Simulation summary

At the r²SCAN level, a Ga atom (bonded to 4 O; 3.60 Å from the defect) at interstitial H (charge -1; as a hydroxyl; nearest metals Ga at 2.3 Å, Zn at 2.5 Å, Zn at 2.6 Å, In at 3.0 Å and Zn at 3.1 Å) in amorphous InGaZnO4 (cooled at 3 K/ps) (remark: not checked against measurements; a learned potential made the glass; it may ionize in a larger cell; metals trap two of the electrons, and in HSE06 such forms are almost never as stable as charge +1; without the cell's charged background, about 0.2 eV higher per unit of positive charge; with the core hole its sign may differ) shows an initial-state chemical shift of the Ga 1s binding energy from its mean in the defect-free film of -0.17 eV and an initial-state Ga 1s core-level shift (CLS) from the same atom's binding energy in the pristine structure of -0.05 eV.

At the optB88-vdW//PBE0-D3(BJ) level, the gas-phase reaction cyclo[C(CH3)(SiI3)CHCHCHCH] → MeCp + SiI3 (remark: not checked against measurements) shows an enthalpy of reaction at 298 K of 230.2 kJ/mol.

According to RPBE, W segregated at the Σ5 (210)[001] symmetric tilt grain boundary in bcc Mo (one solute atom per 0.89 nm²) (remark: only its sign in r2SCAN was checked against measurements) has a Δ(2γ_int) per solute atom in the Rice-Wang model, solute at its most stable site on either fracture surface (negative = embrittling) of 0.01 eV.

At the r²SCAN + T-matrix and Boltzmann transport level, interstitial Fe in corundum (Al2O3) (charge +2, no free-carrier scattering, 1e20 defects/cm³) (remark: this method missed its lab check on dopants that give free carriers; the defect's scattering is probably a little low) shows a 300 K lattice thermal conductivity k⊥c of 30.7 W/m·K and a c-axis lattice thermal conductivity κL at 300 K of 32.0 W/m·K.

According to PBEsol + defect scattering theory, interstitial O in Al3Lu (Pm-3m, #221) (remark: not checked against measurements) has a specific residual resistivity (dilute limit) of 14.0 μΩ cm per at.%.

According to HSE06 on r²SCAN+rVV10 geometries, ZrO2:Ba (6.25 cat%) in the monoclinic P21/c phase with compensating V_O on 3.12% of sites (clamped to the polar phase's (111) plane at +2% biaxial strain, in its own lowest orientation, one quasi-random Zr30Ba2O62 cell) (remark: not checked against measurements) has a calculated band-gap energy (counting any defect levels) of 5.3 eV.

At the HSE06 level, V_O–2H complex near the interface of a-Al2O3 on a-InGaZn4O7 (0.2 Å into the amorphous InGaZn4O7 from interface 2) (remark: one site in one model; shallow levels aren't counted; the passivant doesn't stay bonded at the defect; includes a wider rearrangement of the stack) shows a stable charge state at the a-InGaZn4O7 VBM of 4 e and a q at EF = E_CBM of amorphous InGaZn4O7 of 2 e.

According to r²SCAN+rVV10, Pca21-phase HfO2 in which Zr fills adjacent cation planes normal to b in turn, on 25% of the cation sites (stress-free, Hf24Zr8O64 cell, lowest unconstrained path found for polarization reversal in 32 formula units) (remark: not checked against measurements) has an activation barrier for ferroelectric switching of 62.0 meV per formula unit.

According to HISS, an N dangling bond (backed by three Ga) near the interface of Si3N4 on the polar faces of GaN (0.8 Å into the GaN from interface 2, the N face, (000-1), of GaN against Si3N4, total charge 0, reaction: N• + H2 → N-H + H) (remark: one path at one site in one model; the released atom ends up bonded, not free; the reactants have a lower arrangement; not checked against measurements) has a forward reaction barrier of 0.33 eV.

According to HSE06, polar orthorhombic (Pca21) Hf0.5Zr0.5O2 with B on 6.25% of the cation sites and compensating vacancies on 1.56% of the O sites (stress-free, one quasi-random Hf15Zr15B2O63 cell, single domain, axis 1 the long one and 3 along the polarization as counted from fluorite) (remark: not checked against measurements) has a thin-film piezoelectric coefficient d33,f along c, substrate-clamped of -3.21 pm/V.

According to r²SCAN-D4//ωB97X-D3(BJ), the removal of one chlorine atom from an isolated RhCl(OH) molecule to leave Rh(OH) (remark: not checked against measurements) has a bond dissociation energy at 0 K of 3.72 eV.

At the r²SCAN level, an O vacancy near the interface of Al2O3 on 4H-SiC(0001) (4.8 Å into the amorphous Al2O3 from interface 1, the Si face, (0001), of 4H-SiC against Al2O3, at a site bonded to 4 Al, Fermi level at the VBM of 4H-SiC, against O2 molecules) (remark: one site in one model; a lower structure may be missing; not checked against measurements) shows a defect formation energy in charge state +2 of 4.44 eV.

At the r²SCAN-D4//ωB97X-D3(BJ) level, the gas-phase dissociative ionization e⁻ + SnMe2F → SnMeF + CH3⁺ + 2 e⁻ (remark: not checked against measurements) shows a reaction threshold energy from thermochemistry at 0 K of 11.42 eV.

At the r²SCAN ΔSCF on r²SCAN+rVV10 geometries level, a surface Ta atom (bonded to 5 N, and to C of the adsorbate; 0.7 Å below the adsorbate-free surface's top heavy atom) beside reacted hexafluorobutadiene (split into C4F2 (on N and Ta) and 4 × F (on Ta)) on bare cubic TaN(100), distorted (coverage 0.65 per nm²) (remark: its lab check passed, but had no case like this; the thin slab distorts; the surface is metastable, as it has a lower form; the slab is probably too thin, so it may be 0.4 eV off; other products may be lower) shows a ΔBE(Ta 4f7/2) vs. the substrate peak of -0.64 eV, a Ta 4f7/2 CLS in the initial-state approximation, relative to the substrate peak of -0.91 eV and a final-state relaxation term in BE(Ta 4f7/2) − BE(substrate Ta 4f7/2) of 0.27 eV.

At the ωB97M-V//ωB97X-D3(BJ) level, the gas-phase dissociative ionization e⁻ + Ru(MeCp)(dmpd) → Ru(MeCp)⁺ + dmpd + 2 e⁻ (dmpd: 2,4-dimethylpentadienyl) (remark: not checked against measurements) shows a reaction threshold energy from thermochemistry at 0 K of 10.68 eV.

According to RPBE, diffusion of O along the (10-12)[1-210] symmetric tilt GB in hcp Ru (remark: the same calculation in r2SCAN missed its lab check) has an O_i migration barrier, [1-210] direction of 0.77 eV and an O_i migration barrier, [10-1-1] direction of 2.20 eV.

According to RPBE//rev-vdW-DF2, the reaction Al(CH3CH(CH2)CH3)I2* → Al(CH3CH(CH2)CH3)I* + I* on Al-terminated θ-CuAl2(001) has a reaction barrier measured from the adsorbed reactant of 0.17 eV and an apparent activation barrier, referenced to the gas-phase reactant of -0.79 eV.

According to harmonic transition-state theory on r²SCAN+rVV10//rev-vdW-DF2, the reaction Cu(P(CH3)3)(Cp)* + O* → Cu(cyclo[CCHCHCHCH])(P(CH3)3)* + OH* on Cu(111) (remark: the same calculation in rev-vdW-DF2 missed its lab check on barriers; a lower minimum lies just before the saddle) has a log10 k_fwd (s⁻¹ per site, unit coverages) at 200 °C of 12.3, a log10 k_fwd (s⁻¹ per site, unit coverages) at 300 °C of 12.4 and a log10 k_fwd (s⁻¹ per site, unit coverages) at 400 °C of 12.5.

At the r²SCAN+rVV10 level, one Ca atom on substrate-free graphene with a hexagonal six-atom vacancy whose 6 undercoordinated edge atoms are exchanged for N (where it lands) (remark: the spin state depends on the k-mesh) shows a Hirshfeld magnetic moment of Ca of 0.01 Bohr magnetons and a M_tot of 0.61 Bohr magnetons.

According to PBEsol on r²SCAN geometries, Cu solute in Ta4N3 (I4/mmm, #139) (an ordered alloy, rich limits set by the pure elements or spontaneous vacancies, ignoring other compounds) (remark: not checked against measurements; this route is in doubt) has a Q_int (equilibrium, Ta-rich, from the most stable site) of 5.85 eV and a Q_int (equilibrium, N-rich, from the most stable site) of 6.86 eV.

According to r²SCAN+rVV10, an individual Al atom on the (110) surface of W has a d_min(adatom–W) at the saddle point of the lowest-energy hopping path of 2.56 Å, a hTS of the easiest hop (zero at the clean surface's outermost atom) of 2.09 Å, a Bader charge at the saddle point for the most favorable hop of 0.76 e and an absolute Hirshfeld spin moment of the adatom at the saddle point of the easiest hop of 0.00 Bohr magnetons.

At the r²SCAN on r²SCAN+rVV10 geometries level, a free-standing (-111) film of 6 cation layers cut from monoclinic (P21/c) HfO2 (bare, doped with 2 Nd for Hf and 1 O vacancy per 44 Å² cell, dopants in the middle layers) (remark: not checked against measurements) shows a solution energy (taking up hexagonal Nd2O3 and giving off monoclinic HfO2) of 0.983 eV per Nd and a size of the change in the vacuum-level discontinuity caused by doping of 0.43 eV.

According to r²SCAN molecular dynamics, the N knock-on in Si3N4 (β-Si3N4 structure, on a threefold axis, bonded to 3 Si, 182-atom cell at 0 K, kicked along [0.03 -0.27 0.24 1], 41° from pointing at a bonded neighbour, on a line that passes 0.9 Å from the N atom 2.7 Å ahead, one trajectory after a recoil of 17.2 eV) has an excess potential energy over the defect-free crystal at t = 2.99 fs of 3.20 eV, an excess potential energy over the defect-free crystal at t = 3.8 fs of 4.83 eV, an excess potential energy over the defect-free crystal at t = 5.6 fs of 7.29 eV, an excess potential energy over the defect-free crystal at t = 7.67 fs of 7.55 eV, an excess potential energy over the defect-free crystal at t = 12.47 fs of 10.52 eV and an excess potential energy over the defect-free crystal at t = 17.65 fs of 11.71 eV.

At the LC-ωPBE-D3(BJ)/SMD//B3LYP-D4 with no outer waters and a literature proton hydration energy level, the aqueous half-reaction [Cu(C2F3O2)(H2O)5]⁺ + e⁻ ⇌ [Cu(C2F3O2)(H2O)3] + 2 H2O (ligand, in any protonation state: trifluoroacetate) (remark: the same calculation in ωB97M-V/SMD missed its lab check; the method's mean absolute error on like measurements is 0.44 V) shows a standard-state reduction potential referenced to SHE of 0.58 V.

According to DD-PBE0 on HSE06 geometries, interstitial Fe in α-quartz SiO2 (charge +1, spin 3/2, about C2 symmetry, nucleus: Si with 4 O at 1.60 to 1.65 Å, 2.94 Å from the atom with the most spin, mean of 2 alike) (remark: the isotropic part lacks core polarization) has an isotropic HFCC of ²⁹Si of -0.44 MHz and a ²⁹Si anisotropic hyperfine parameter b (with A∥ = a + 2b) of -0.59 MHz.

At the r²SCAN+rVV10 level, a freestanding (0001)-oriented α-Ga2O3 (corundum structure, R-3c) film 10 cation layers thick (indexed on a 5.0 × 5.0 × 13.4 Å cell, bare) (remark: not checked against measurements) shows a cation layer 1 effective coordination number (layers numbered from the surface, mean of top and bottom) of 4.3, a cation layer 2 effective coordination number (layers numbered from the surface, mean of top and bottom) of 5.9, a cation layer 3 effective coordination number (layers numbered from the surface, mean of top and bottom) of 5.7, a cation layer 4 effective coordination number (layers numbered from the surface, mean of top and bottom) of 5.7 and a cation layer 5 effective coordination number (layers numbered from the surface, mean of top and bottom) of 5.7.

At the r²SCAN+rVV10 level, the reaction HfCl4 → HfCl3* + Cl* at a full inhibitor layer of aniline (bound by aniline + OH* → C6H6N* + H2O; 3.8 per nm²), less one molecule per cell, on disordered RuO2/Ru(0001) with 3.8 OH nm⁻², a stand-in for ruthenium's native oxide (1.57 nm² cell) (remark: not checked against measurements; one patch of a glass that a learned potential made) shows an energy of the adsorbed products relative to the separated reactants of -2.90 eV.

At the PBE0-D3(BJ)//ωB97X-D3(BJ) level, the gas-phase dissociative electron attachment e⁻ + GeMe(OH) → Ge(OH) + CH3⁻ (remark: not checked against measurements) shows a reaction threshold energy from thermochemistry at 0 K of 2.80 eV.

According to r²SCAN+rVV10, wurtzite AlN alloyed with Li and Si at 12.5% and 25% of the cation sites, respectively (stress-free, one quasi-random Al30Si12Li6N48 cell) has a N effective coordination number of 3.7 and a mean bond length around N of 1.847 Å.

According to binary-encounter-Bethe (BEB) theory on Hartree-Fock orbitals with an ωB97M-V threshold, gaseous Al(MeCp)Me2 (name: dimethyl(methylcyclopentadienyl)aluminium) (remark: not checked against measurements) has a σ_max (total electron-impact ionization) of 22.3 Å² and an E(σ_max) for electron-impact ionization of 71 eV.

At the ωB97M-V//ωB97X-D3(BJ) level, the gas-phase dissociation Zr(SiMe3)Cl3⁺ → Zr(SiMe3)Cl2 + Cl⁺ (remark: not checked against measurements) shows a 0 K dissociation energy of 10.34 eV.

According to ωB97M-V//r²SCAN+rVV10, the reaction CaCl* + F* + SiCl4(g) → CaCl2* + SiFCl3(g) at a top Ca atom (originally bonded to 7 F) on (111) facet of CaF2 (1.52 nm² cell) (remark: not checked against measurements) has a reaction energy of the ligand's uptake of -0.64 eV.